Calculated properties

[HISS] U4Ir4GaSn (P4/m): near-Fermi-level density of states (DOS, window half-width ≈ 0.4 eV) = 0.474 states/eV per atom, spin polarization near the Fermi level = 17.17 %, highest spin magnetic moment among all atomic sites = 1.873 Bohr magnetons
[hybrid DFT (HSE06)] SrRh4Si3 (P4/mmm), neutral Sr interstitial, 32-atom cell: near-Fermi-level density of states (DOS, window half-width ≈ 0.4 eV) = 0.340 states/eV per atom
[r2SCAN+SOC] tetragonal Au6Mg (P4/mmm): near-Fermi-level density of states (DOS, window half-width ≈ 0.4 eV) = 0.278 states/eV per atom
[DFT (PBEsol)] trigonal Zr2O (P312), neutral O vacancy (site 1 of 5), supercell of 36 atoms: near-Fermi-level density of states (DOS, window half-width ≈ 0.4 eV) = 0.459 states/eV per atom
[DFT (r2SCAN)] tetragonal In3Pd12W (P4/mmm), neutral Pd vacancy (site 3 of 5), supercell of 32 atoms: near-Fermi-level density of states (DOS, window half-width ≈ 0.4 eV) = 0.451 states/eV per atom
[DFT (r2SCAN)] rock-salt InP (Fm-3m), Ag substituting for In, 3.7% Ag (remark: doubtful): near-Fermi-level density of states (DOS, window half-width ≈ 0.4 eV) = 0.388 states/eV per atom
[DFT (LDA)] IrPt4Ni5 (P4/mmm), Pd substituting for Pt (site 2 of 2), 25% Pd: near-Fermi-level density of states (DOS, window half-width ≈ 0.4 eV) = 1.564 states/eV per atom, spin polarization near the Fermi level = -18.19 %, total spin magnetic moment of the cell = 2.389 Bohr magnetons, highest spin magnetic moment among all atomic sites = 0.622 Bohr magnetons
[TM] RhIr2Te6 (C2/m), Sb substituting for Ir, 1 in 12: near-Fermi-level density of states (DOS, window half-width ≈ 0.4 eV) = 0.343 states/eV per atom
[DFT (r2SCAN)] Ta3W3Mo2 (Amm2), Sc substituting for Ta (next to 2 Mo, 2 Ta and 4 W), 1 in 12: near-Fermi-level density of states (DOS, window half-width ≈ 0.4 eV) = 0.651 states/eV per atom
[r2SCAN+rVV10] trigonal Ta2N (P-31m), substitutional Cr impurity at the Ta site, on 1 of 18 sublattice sites: near-Fermi-level density of states (DOS, window half-width ≈ 0.4 eV) = 0.372 states/eV per atom, spin polarization near the Fermi level = 15.34 %, total spin magnetic moment of the cell = 2.185 Bohr magnetons, highest spin magnetic moment among all atomic sites = 2.236 Bohr magnetons
[r2SCAN+rVV10] tetragonal Pd2Ca2Sr (P4/mbm), substitutional Au impurity at the Pd site, on 1 of 12 sublattice sites: near-Fermi-level density of states (DOS, window half-width ≈ 0.4 eV) = 0.419 states/eV per atom
[r2SCAN+rVV10] ZrPd2Si2 (I4/mmm), Ge substituting for Si, 1 in 10: near-Fermi-level density of states (DOS, window half-width ≈ 0.4 eV) = 0.480 states/eV per atom